Simulation summary

Cl2·H2O [P21] was studied in PBE+D3, where its cell volume per atom equals 18 A^3/atom. Within DFT-r2SCAN, lead bismuth oxyiodide [P2₁/m] is found to have a cell volume per atom of 25 A^3/atom. Within DFT-HSE06, Lu₂Ba₂O₅ [Pbam] is found to have a cell volume per atom of 17 A^3/atom. Within DFT-PBE, TiCoGe [P-62m] is found to have a cell volume per atom of 14 A^3/atom.